CdSe in P63mc, on the lattice of CdS by DFT-PBE => electron effective mass 0.08 m_0; vs expt.: unstrained CdSe (phase not stated): electron mass 0.13 m_e (4 K)
cubic perovskite CdCsF3 by PBEsol0 => calculated E_gap 5.44 eV
rhombohedral AlGaPSb in R3m, +1.5% biaxial strain in the (10-10) plane by DFT-HSE06 (remark: doubtful: the step to a band edge, which was taken from another method's bands, may not hold here) => calculated E_gap 0.77 eV
monoclinic ordered CdS0.625Se0.375 in Pm by mBJ => calculated E_gap 2.34 eV
SnTi3N4Cl4 in Cmm2 by PET-OMat-S+D3(BJ) (machine-learned potential) => bulk modulus B_0 45 GPa
RhCo4Ni in Cm by PET-OMat-S (machine-learned potential) => average volume per atom 11.5 Å³/atom
Pu2C3-type Lu2C3 in I-43d by SCAN => average DOS within approximately ±0.4 eV of the Fermi level 0.290 states/eV per atom
orthorhombic Ge2N2O in Imm2 by DFT-HSE06 => calculated E_gap 3.94 eV
RhCo3Pt in R3m, -0.8% biaxial strain in the (0001) plane by DFT-PBEsol => average volume per atom 12.1 Å³/atom
orthorhombic MgSiN2 in Pna2_1, +3% uniaxial strain along [100] by HSE06@PBE => calculated E_gap 5.32 eV; vs expt.: unstrained MgSiN2 (Pna21): band gap 5.6 eV (X-ray emission and absorption)
orthorhombic MnSeO4 in Cmcm by DFT-r2SCAN (remark: not the ground state) => magnetic moment 0.83 μ_B/atom
orthorhombic NbTi4N5 in Immm by r2SCAN+rVV10 => average DOS within approximately ±0.2 eV of the Fermi level 0.416 states/eV per atom
monoclinic Al4Co3 in C2/m by DFT-r2SCAN => average DOS within approximately ±0.2 eV of the Fermi level 0.469 states/eV per atom
monoclinic ordered Ga1.5In0.5O3 in Cm by DFT-PBE => electron effective mass 0.18 m_0
Ge4Si5C3 in P3m1, at 6 GPa by r2SCAN+D3(BJ) => average volume per atom 15.9 Å³/atom
ReSeTe in P63mc by DFT (LDA) => average DOS within approximately ±0.2 eV of the Fermi level 0.811 states/eV per atom
hexagonal Nb5VN6 in P-6m2 by PET-OMat-S (machine-learned potential) (remark: without LO-TO splitting) => highest phonon wavenumber at q = 0 (without LO–TO splitting) 650 cm-1
hexagonal Ni2Ge in P6_3/mmc by DFT (LDA) => ΔH_f -0.29 eV/atom; vs expt.: Ni2Ge (Pnma): formation enthalpy -26.3 kcal/mol, or -0.38 eV/atom (298 K)
γ′-Fe4C by AM05 => magnetic moment 1.61 μ_B/atom
tetragonal TaMnNaO4 in P4_122 by DFT-r2SCAN => magnetic moment 0.00 μ_B/atom
monoclinic ordered W0.75Mo0.25Si2 in C2/m by MACE-MPA-0 (machine-learned potential) => ΔH_f -0.40 eV/atom
cubic ordered Na0.5K1.5S in Fd-3m by DFT (LDA) => crystallographic density D_x 2.021 g cm⁻³, ⟨d_NN⟩ 3.038 angstrom, unit cell dimension a 13.90 angstrom, average K-site bond length (2 nearest neighbors) 3.000 angstrom
pyrochlore La2Ti2O7 in Fd-3m, +3% biaxial strain in the (001) plane, other dimensions held by DFT-PBE => calculated direct band gap 2.561 eV; vs expt.: unstrained La2Ti2O7 (monoclinic perovskite, P21): band gap 3.8 eV
Mo, at 3 GPa by DFT-PBE => calculated E_gap 0.00 eV; vs expt.: Mo (Im-3m) at ambient pressure: band gap 0 eV (a metal, no gap)